Task: estimate the DFT (PBEsol) result for AgAuCuIn [P3m1] (remark: doubtful).
Answer: mean Fermi velocity 10.27 10⁵ m/s

Q: What does MACE-MPA-0 (machine-learned potential) give for Ba₂PbTiO₆ [P4/mmm]?
A: The shear modulus (Hill average) is 69.62 GPa, the Young's modulus (Hill average) is 175.7 GPa, the elastic constant C11 is 218.3 GPa, the elastic constant C12 is 74.50 GPa, the elastic constant C13 is 74.49 GPa and the elastic constant C33 is 225.0 GPa.

Q: What does PBE+D3(BJ) give for Sb₂Se₂Te [R-3m] (-1% equibiaxial strain in (0001))?
A: The lowest optical phonon at the zone centre (negative if imaginary) is 58.04 cm⁻¹.

Task: estimate the DFT (PBEsol) result for LuScTa₂O₈ [P2] (-2% axial strain in the [001] direction).
Answer: volume 11.8 Å³/atom

Task: estimate the DFT (PBE) result for Ta₃Si₅ [Pmmm].
Answer: density of states within about 0.2 eV of the Fermi level 0.372 states/eV per atom

Task: estimate the DFT (PBE) result for LuSc₃O₆ [R3] (remark: doubtful).
Answer: hole mass (harmonic mean over directions) 2.268 m_e

Q: What does DFT (PBE) give for a 2D sheet of V₂O₅ (uniaxial ε = +3% along the shortest lattice translation)?
A: The energy relative to the unstrained cell is 4.836 meV/atom and the uniaxial stress, positive in tension is 1.842 N/m.

Q: What does PBE+D3(BJ) give for Al2SeS [P-6m2]?
A: The energy of formation is -0.78 eV/atom.

Task: estimate the PET-OMat-S (machine-learned potential) result for ordered In₀.₅Ga₀.₅P₀.₂₅As₀.₇₅ [Pm] (remark: without LO-TO splitting).
Answer: top optical phonon 301 cm-1

Task: estimate the SevenNet-l3i5 (machine-learned potential) result for zinc-blende CdS [F-43m] (-1.5% equibiaxial strain in (111)).
Answer: energy relative to the unstrained cell 3.165 meV/atom and mean in-plane stress, positive in tension -1.299 GPa

Q: What does PET-OMat-S (machine-learned potential) give for ZrSi₂O₆ [C222]?
A: The volume is 17.4 Å³/atom.

Task: estimate the PET-OMat-S (machine-learned potential) result for NiAs-type SnCu [P6₃/mmc] (-4.5% axial strain in the [0001] direction) (remark: without LO-TO splitting).
Answer: top optical phonon 251 cm-1

Q: What does DFT (PBE) give for MgLa₆Al [P4/mmm] (+3% [001] uniaxial strain, lateral dimensions fixed)?
A: The density of states within about 0.2 eV of the Fermi level is 1.239 states/eV per atom.

Q: What does r2SCAN meta-GGA give for a sheet of P (-0.8% uniaxial strain along a shortest lattice vector)?
A: The electron affinity is 4.23 eV.

Task: estimate the DFT (PBEsol) result for Zn₃STe₂ [C222].
Answer: hole mass (harmonic mean over directions) 0.227 m_e

Q: What does GLLB-SC give for alpha-Al₂O₃ [R-3c] (-1.2% equibiaxial strain in (0001)) (remark: doubtful)?
A: The hole mass (harmonic mean over directions) is 1.584 m_e.